cubic perovskite potassium copper fluoride, gold on the copper site (Au_Cu), doped with 25% gold by r2SCAN -> N(E) within ~0.4 eV of EF 0.305 states/eV per atom
CuInF4 (C2/m), (100) surface, 13.7 Å thick film by PBEsol -> average distance from each atom to its closest neighbor 2.022 angstrom, slab thickness between the outermost nuclei 12.83 angstrom, min. internuclear distance 1.852 angstrom
In2Al3P5 (Imm2), (100) surface, 6.0 Å film by HSE06 -> theoretical smallest valence-to-conduction band gap at the same k-point 1.386 eV
MnFe2 (P-3m1), (0001) surface, 4.8 Å thick film by PBEsol -> WF 4.33 eV
BaAl4 (I4/mmm), (100) surface, 6.8 Å film by WC -> N(E) within ~0.2 eV of EF 0.618 states/eV per atom
platinum dialuminide (I4/mcm), (100) surface, 9.1 Å thick film by PBE -> E_surf 1.36 J/m^2
CaZn3O4 (Amm2), (010) surface, 3.9 Å thick film by WC (remark: doubtful: the cells may differ in a second way, such as a distortion that only some of them made, so their differences needn't come from the stated change) -> E_surf 2.74 J/m^2
HfTe2 (P-3m1), sheet, 3 layers by LDA -> N(E) within ~0.2 eV of EF 0.287 states/eV per atom
LiNbO3-type InFeO3, cadmium on the iron site (Cd_Fe), doped with 25% cadmium by HSEsol (remark: not the ground state) -> maximum spin magnetic moment on a single atom 4.198 μB
4H-SnSe2 (P63mc), sheet, 3 layers by PBE+D3(BJ) -> energy of cleavage 0.37 J/m^2
K4HfCS6 (Imm2), (010) surface, 5.7 Å thick film by optB86b-vdW -> electron affinity χ 2.20 eV
Hf2SnGeSi2N8 (Pm) by PBEsol -> average volume per atom 13.6 Å³/atom
SnSi5C6 (P3m1), B substituting for C (site 6 of 6), 1 in 24 by PBEsol -> theoretical widest gap in the density of states around EF 1.074 eV, theoretical energy separation between the highest filled and lowest empty states 0.000 eV
lutetium (P6_3/mmc), (0001) surface, 8.2 Å thick film by MS2 -> WF 3.45 eV; vs lab value: Lu (hcp, P63/mmc): work function = 3.3 eV
LaPd2Sb2 (P4/nmm) by PBE -> lattice parameter a 4.712 angstrom, lattice constant c 10.50 angstrom, density 8.484 g/cm3, average distance from each atom to its closest neighbor 2.816 angstrom, min. internuclear distance 2.610 angstrom; vs lab value: a = 4.568, c = 10.266 Å (CaBe2Ge2 type, polycrystal, x-ray diffraction)
Nb2WVO8 (P2/m) by LDA -> formation energy per atom -2.68 eV/atom